{"formula": "TaWAl10", "sg": "P312, trigonal", "case": "ε_[11-20] = +2.4%, uniaxial", "xc": "EAM (force field)", "ΔE vs. the undeformed cell [meV/atom]": 1.454, "tension-positive uniaxial stress [GPa]": 1.047}
{"formula": "cubic spinel CdIn2O4", "case": "-3% equibiaxial strain in (110)", "xc": "DFT (PBEsol)", "ΔE vs. the undeformed cell [meV/atom]": 16.76, "half-trace of the in-plane stress tensor (compression negative) [GPa]": -6.182}
{"formula": "Pd5B", "sg": "I4/mmm, tetragonal", "case": "ε_[110] = +1.2%, uniaxial", "xc": "PET-OMAD-S (machine-learned potential)", "ΔE vs. the undeformed cell [meV/atom]": 0.988, "tension-positive uniaxial stress [GPa]": 1.976}
{"formula": "InAlSb2", "sg": "P-4m2", "case": "+0.5% biaxial strain in the (001) plane", "xc": "DFT (PBEsol)", "ΔE vs. the undeformed cell [meV/atom]": 0.329, "half-trace of the in-plane stress tensor (compression negative) [GPa]": 0.334}
{"formula": "YInAlN3", "sg": "P21", "case": "+3.6% shear strain between [100] and [010]", "xc": "MACE-MPA-0 (machine-learned potential)", "ΔE vs. the undeformed cell [meV/atom]": 3.630, "τ [GPa]": 2.212}
{"formula": "MoAg", "sg": "P4/mmm", "case": "-1.2% biaxial strain in the (001) plane", "xc": "AM05", "remark": "doubtful", "ΔE vs. the undeformed cell [meV/atom]": 5.561}
{"formula": "Fe2PdMn", "sg": "P3m1, trigonal", "case": "+2% equibiaxial strain in (0001)", "xc": "SevenNet-l3i5 (machine-learned potential)", "remark": "not the ground state; doubtful: it relaxed to a cell whose proportions differ from the given one's by over 8%", "ΔE vs. the undeformed cell [meV/atom]": -8.594, "half-trace of the in-plane stress tensor (compression negative) [GPa]": 2.623}
{"formula": "Zr2SSe2Te", "case": "isolated sheet, biaxial in-plane strain ε = -1%", "xc": "SevenNet-l3i5 (machine-learned potential)", "ΔE vs. the undeformed cell [meV/atom]": 1.682, "average in-plane stress (tensile positive) [N/m]": -0.652}